Calculated properties

According to HSE06 ΔSCF on r2SCAN geometries, an O atom (neighbours Ga at 1.88 Å (which has 4 O), Ga at 1.96 Å (5 O), Ga at 2.02 Å (5 O); 2.61 Å from the defect) at an O vacancy (charge +2; the missing O was bonded to 1 In and 2 Ga; nearest metals In at 1.8 Å, Ga at 2.2 Å, Ga at 2.5 Å, In at 3.2 Å and Ga at 3.5 Å) in amorphous 1:4:1 indium-gallium-zinc oxide (remark: not checked against measurements; a learned potential made the glass; includes a lasting rearrangement of the glass; without the cell's charged background, about 0.2 eV higher per unit of positive charge) has an O 1s core-level binding energy shift relative to the O average in the defect-free film of 0.08 eV.
At the optB88-vdW//rev-vdW-DF2 level, the reaction RuO(cymene)* → Ru(cymene)* + O* on Ru(10-15) precovered with 8.9 O per nm² (1.69 nm² cell, cymene: p-cymene) (remark: this method puts whole depositions too far uphill; the layer rearranges into a higher form than its reference, and a lower one may exist; the layer rearranges into a lower form than its reference; the layer has a lower arrangement that the search missed; the search may have missed a lower arrangement of the layer) shows a ΔE_rxn (species adsorbed separately) of -0.84 eV.
According to HSE06 on r2SCAN geometries, diamond (Fd-3m) with Te on 3.12% of the C sites (5.5×10²¹ cm⁻³) (periodic array of neutral dopants, at the undoped r2SCAN lattice, site symmetry 3m, no spin-orbit coupling) (remark: not checked against measurements; another form is close in energy, and other methods may prefer it) has a doping-induced shift of the lowest sublevel of the split valence band edge of 0.103 eV, a lowest-sublevel spectral weight of the split valence band edge Ev of 55 %, a doping-induced shift of the second-lowest VBM-derived level of 0.221 eV and a VBM spectral weight (second split component from the bottom) of 28 %.
According to PBE0-D3(BJ)//ωB97X-D3(BJ), the gas-phase reaction between Ir(hfac)(CO)2 and AlCl3 that forms IrCl(CO)2 and Al(hfac)Cl2 (hfac: hexafluoroacetylacetonate) (remark: not checked against measurements) has a ΔHTS (298 K, singlet, step 1 of 2, vs. separated reactants) of -46.3 kJ mol⁻¹.
At the PBEsol ΔSCF on HSE06 geometries level, an O atom (bonded to 3 Al at 1.76 to 1.80 Å; 1.9 Å into the amorphous Al2O3 from the interface) in a stack of amorphous Al2O3 on amorphous InGaZn4O7 (remark: atoms' shifts narrowly missed their lab check; one small model of the interface) shows an O 1s binding energy shift relative to the average inside the amorphous Al2O3 of 0.77 eV, an O 1s BE shift due to initial-state effects, relative to the average BE inside the a-Al2O3 layer of 0.60 eV and a ΔBE(O 1s) from final-state screening (vs. a-Al2O3 interior average) of 0.17 eV.
At the optB88-vdW//rev-vdW-DF2 level, the reaction HCOOH* → HCOO* + H* on Mo(110) precovered with 1.7 C6H6 per nm² (1.75 nm² cell) (remark: the same calculation in rev-vdW-DF2 missed its lab check on clean surfaces' barriers; the clean surface's cell may differ in width) shows a change in transition-state energy from the clean surface, with both energies relative to the gas of -0.09 eV.
According to r2SCAN-D4/SMD//B3LYP-D4, H3O⁺-assisted cleavage of the Si–Ge bond by HF in water for the Si(OH)3-GeH3 cluster model of SiGe (extra explicit H2O: 3, etchant: 1 mol/L, preassociated, mechanism: associative) (remark: this method missed its lab check; ωB97M-V's barriers for Ge and SiGe are far above those from measured etch rates) has an activation free energy at 25 °C (largest rise from the reactants or any earlier minimum) of 74.3 kJ mol⁻¹ and a log10(k_Eyring/s⁻¹) per bond at 25 °C with 1 mol/L pre-associated etchant of -0.2.
At the r2SCAN meta-GGA level, Ga_As-Cu_Ga in ZB GaAs (charge-state-specific ground-state geometry) shows a lowest principal value of the force dipole tensor at defect charge q = -1, Fermi level at the top of the valence band (positive when it dilates the crystal) of -8.7 eV, an intermediate principal double-force moment of the defect (elastic dipole, positive = expansive), charge -1, Fermi level at the top of the valence band of -0.2 eV and a maximum eigenvalue of the elastic dipole tensor Pij for q = -1 and EF = E_VBM (positive = expansive) of 5.3 eV.
According to PBEsol on rescaled r2SCAN geometries, an excess boron atom in a-Ti35Si22N43 (averaged over supercells, no ZPE correction) (remark: not checked against measurements; a most stable site has a host atom moved to another place, and a lower one may have been missed; a learned potential made the glass) has a lowest-energy-site solution energy per atom vs. α-rhombohedral B of -0.15 eV.
According to r2SCAN+rVV10, the reaction O-H* + WF6 → O-WF5* + HF (first ligand exchange) on α-quartz SiO2(10-10) with 7.6 vicinal silanols per nm² (1.31 nm² cell) has a transition-state interatomic distance of the H–F bond made in the reaction of 1.24 Å, a transition-state interatomic distance of the W–O bond made in the reaction of 1.95 Å, a TS bond length of the O–H bond that is cleaved of 1.11 Å, a TS bond length of the W–F bond that is cleaved of 2.06 Å and a lower bound on the TS imaginary frequency of 180 1/cm.
According to HSE06 hybrid DFT, a missing nitrogen atom with 2 added fluorine atoms near the GaN(0001)/HfO2 interface (depth 1.5 Å in the GaN, Ga-polar (0001) face against HfO2, interface 1) (remark: one site in one model; one charge is only metastable; includes a wider rearrangement of the stack; this method missed its lab check) has an energy of the +1/0 transition level relative to the valence-band edge of GaN of 4.02 eV and an energy of the +1/-1 transition level relative to the valence-band edge of GaN of 3.44 eV.
According to HSE06 hybrid DFT, Zr_Y-Ge_Y in C-type Y2O3 (charge +1, spin 1/2, on the Y site with 6 O at a mean 2.28 Å and the Y site with 6 O at a mean 2.28 Å, about C1 symmetry, nucleus: Ge with 3 O at 1.84 to 1.90 Å, part of the defect and with the most spin) (remark: this charge is never the stable one; the isotropic part lacks core polarization) has a ⁷³Ge isotropic HF parameter a of -852 MHz and a uniaxial part (A∥ − A_iso)/2 of the Ge-73 hyperfine tensor of -16.1 MHz.